Computed values

Compound  Space group  Theory  Remark  ΔE_f [eV per atom]  experiment
Sc3ZnAl3Si2  P-62m, #189  GGA-PBEsol  -  -0.61  -
InGeI2Br  Cm, #8  HSE06 hybrid DFT  -  -0.53  -
Pb3Se2Te  P-3m1  r2SCAN meta-GGA  -  -0.62  -
Ba2TiNbO6  Fm-3m  DFT-LDA  doubtful: it includes the strain energy of another functional's geometry  -3.39  -
InGaB2Sb4  Amm2  vdW-DF-C09  doubtful: it includes the strain energy of another functional's geometry  0.34  -
TaP2 (tantalum diphosphide)  P6/mmm, #191  HSE06 hybrid DFT  -  0.29  -
LiIn2PS2  I-4m2, #119  GGA-PBEsol  -  -0.69  -
HfAlSe  P4/nmm, #129  GGA-PBEsol  -  -0.80  -
Ru4S3OCl4  P3m1  DFT-LDA  doubtful: it includes the strain energy of another functional's geometry  -0.53  -
MgBi4O8  P-1, #2  MACE-MPA-0 (machine-learned potential)  -  -1.47  -
PbGe3Si8  P3m1  GGA-PBEsol  -  0.13  -
PbS2 (lead disulfide)  Pa-3, #205  r²SCAN+rVV10  -  -0.46  -
Nb6ReAl  Pm-3  WC  doubtful: it includes the strain energy of another functional's geometry  -0.20  -
Ca2SnSe3  P-3m1, #164  MS2  doubtful: it includes the strain energy of another functional's geometry  -1.52  -
ZrSi2C3  Imm2, #44  GGA-PBEsol  -  -0.05  -
ScZnAsO  R-3m, #166  HSE06 hybrid DFT  -  -1.78  -
Ti2AuNi3Al2  P-4m2, #115  r²SCAN+rVV10  -  -0.56  -
K3Ag3Sb2  R-3m  PBEsol+D3(BJ)  doubtful: it includes the strain energy of another functional's geometry  -0.25  -
AuGeAs  R3m, #160  DFT-LDA  doubtful: it includes the strain energy of another functional's geometry  0.10  -
Ti2MoGe2  C2/m  r²SCAN+SOC  -  -0.21  -
La3Sn  Pm-3m, #221  HSE06 hybrid DFT  doubtful: it includes the strain energy of another functional's geometry  -0.52  -
ordered NbW0.5Mo0.5C2  Cm, #8  r2SCAN meta-GGA  -  -0.23  -
YNaS2  P2/m, #10  DFT-LDA  -  -1.93  -
Zr2PdNiCu2In2  P-4m2, #115  revTPSS  -  -0.45  -
SrCO3 (strontium carbonate)  P2_1/m, #11  MACE-MPA-0 (machine-learned potential)  -  -2.46  SrCO3 (Pnma): formation enthalpy -1220.1 kJ/mol, or -2.5291 eV/atom (298 K)
Zr4TiGa  P4/mmm  rMS-RPBEl  doubtful: it includes the strain energy of another functional's geometry  -0.16  -
Bi2InSbTe6  Cm, #8  r²SCAN+D3(BJ)  -  -0.26  -
BeMg2O3  Imm2, #44  mBEEF  -  -2.84  -
Sr2Ca4TeSe5  C2/m, #12  GGA-PBEsol  doubtful: it relaxed to a cell whose proportions differ from the given one's by over 8%  -1.98  -
Mn2VO4  C2/m, #12  GGA-PBEsol  not the ground state  -1.69  -
Al4Se3SH4  P1  rVV10  -  -0.52  -
Ti6CN5  P-6m2  PET-OMat-S (machine-learned potential)  -  -1.25  -